Computed values

formula; space group; case; theory; remark; ¹¹⁵In isotropic hyperfine constant [MHz]; ¹¹⁵In dipolar hyperfine coupling T (A∥ = A_iso + 2T) [MHz]
bixbyite In2O3; Ia-3; Mg on In's site, charge 0, spin 1/2, on the In site with 6 O at a mean 2.19 Å, about C2 symmetry, nucleus: In with 6 O at 2.17 to 2.23 Å, 2.23 Å from the atom with the most spin, mean of 2 alike; HSE06; "a lower, rearranged state exists; the isotropic part lacks core polarization"; -62.2; -1.53